Computed values

We ran r²SCAN+rVV10 on a Zn atom (in C2H5Zn; bonded to C, and to O of the surface) of the adsorbed product of the step O-H* + ZnEt2 → O-ZnEt* + C2H6 on Si0.5Ge0.5(100) with Si–OH and Ge–H on every dimer, alternating sides along the dimer row (areal coverage of 0.82 per square nanometer) (remark: one random arrangement of the alloy; the product may have lower forms) and found that its bonded Zn–C distance is 1.91 Å, its adsorbate–substrate bond distance d(Zn–O) is 1.78 Å and its z − z(top heavy atom of the adsorbate-free surface) is 0.9 Å.
When a Zn atom (in a molecule with no bond to the surface; bonded to 2 C) of intact adsorbed ZnEt2 on TMS-functionalized α-cristobalite SiO2(101) with 2.4 O-TMS and 2.4 OH per nm² (areal coverage of 0.61 per square nanometer) is calculated with r²SCAN+rVV10 (remark: one of several forms of this termination), the bonded Zn–C distance is 1.95 Å and the z − z(top heavy atom of the adsorbate-free surface) is -1.0 Å.
When a Zn atom (in C2H5Zn; bonded to C, and to C of the surface) of the adsorbed product of the step C-H* + ZnEt2 → C-ZnEt* + C2H6 on diamond(111)-H, every outermost C atom singly capped by H (areal coverage of 1.14 per square nanometer) is calculated with r²SCAN+rVV10 (remark: the product may have lower forms), the bonded Zn–C distance is 1.94 Å, the adsorbate–substrate bond distance d(Zn–C) is 1.97 Å and the z − z(top heavy atom of the adsorbate-free surface) is 2.0 Å.